RuWCrN3 [P3m1]
functional: DFT-PBEsol
average DOS within approximately ±0.2 eV of the Fermi level: 0.560 states/eV per atom

hexagonal Ca3Mg3FeP4 [P63mc]
functional: DFT-PBE
mean atomic volume: 20 Å^3/atom

tetragonal BaPb3Al2Nb2O12 [I4mm]
functional: DFT-r2SCAN
remark: doubtful
directional harmonic mean hole mass ⟨1/m_h*⟩⁻¹: 0.941 m₀

rhombohedral TaNb5C6 [R32], under 3 GPa pressure
functional: BLYP
average DOS within approximately ±0.4 eV of the Fermi level: 0.772 states/eV per atom